Task: estimate the r²SCAN+rVV10 result for wurtzite GaN with Be on 4.17% of the cation sites and Zr on 4.17% of the cation sites (stress-free, one quasi-random Ga44Be2Zr2N48 cell, uniform polarization reversal through the layered hexagonal structure).
Answer: cell volume per cation at the saddle point 22.30 Å³, transition-state c/a ratio 1.435 and theoretical band gap (at the transition state) 1.89 eV

Task: estimate the r²SCAN+rVV10 result for AlN:Y (8.33 cat%), layered hexagonal structure with the layers fixed flat (film constrained in plane to the (0001) net of the wurtzite phase, equibiaxial strain -1%, alloy modeled by one Al44Y4N48 SQS).
Answer: volume per cation 19.51 Å³, c/a 1.463 and mean biaxial stress (tension positive) -37.1 GPa

Q: What does r²SCAN+rVV10 give for wurtzite ZnO with Y on 12.5% of the cation sites and compensating vacancies on 6.25% of the cation sites (stress-free, one quasi-random Zn39Y6O48 cell, lowest unconstrained path found for polarization reversal in 48 formula units)?
A: The cell volume per cation at the saddle point is 24.28 Å³, the transition-state c/a ratio is 1.599 and the theoretical band gap (at the transition state) is 1.24 eV.

Q: What does r²SCAN+rVV10 give for (Mg, Si)-codoped w-AlN with Mg on 8.33% and Si on 8.33% of cation sites ((0001) film, biaxial strain ε = -1%, one Al40Mg4Si4N48 quasirandom cell, lowest-lying unconstrained +P to −P path found, 48 f.u.)?
A: The cell volume per cation at the saddle point is 20.91 Å³, the transition-state c/a ratio is 1.656 and the theoretical band gap (at the transition state) is 3.93 eV.

Task: estimate the r²SCAN+rVV10 result for the polar Pca2₁ phase of Hf0.5Zr0.5O2 with 6.25 cat.% Sr and compensating vacancies on 3.12% of O sites (coherent with the (001) plane of the polar phase at -2% biaxial strain, in its own most stable orientation, one SQS supercell (Hf15Zr15Sr2O62)).
Answer: volume per cation 33.86 Å³ and mean biaxial stress (tension positive) -1.3 GPa

Task: estimate the r²SCAN+rVV10 result for polar orthorhombic (Pca21) Hf0.5Zr0.5O2 with Sc on 6.25% of the cation sites and W on 3.12% of the cation sites (stress-free, one quasi-random Zr15Hf14Sc2WO64 cell, uniform polarization reversal with the polar and spacer layers swapping roles) (remark: another path to the same state is lower).
Answer: cell volume per cation at the saddle point 35.54 Å³ and theoretical band gap (at the transition state) 3.36 eV

Q: What does r²SCAN+rVV10 give for polar orthorhombic (Pca21) HfO2 with Lu on 6.25% of the cation sites and compensating vacancies on 1.56% of the O sites ((111) film at 0% biaxial strain, one quasi-random Hf30Lu2O63 cell, uniform polarization reversal with oxygen crossing the cation planes, through Pbcm)?
A: The cell volume per cation at the saddle point is 32.82 Å³ and the theoretical band gap (at the transition state) is 3.75 eV.

Q: What does r²SCAN+rVV10 give for polar orthorhombic (Pca21) ZrO2 with Si on 3.12% of the cation sites and Ti on 3.12% of the cation sites (stress-free, one quasi-random Zr30SiTiO64 cell, uniform polarization reversal through the tetragonal structure) (remark: the polar phase is strongly distorted)?
A: The cell volume per cation at the saddle point is 33.91 Å³ and the theoretical band gap (at the transition state) is 3.61 eV.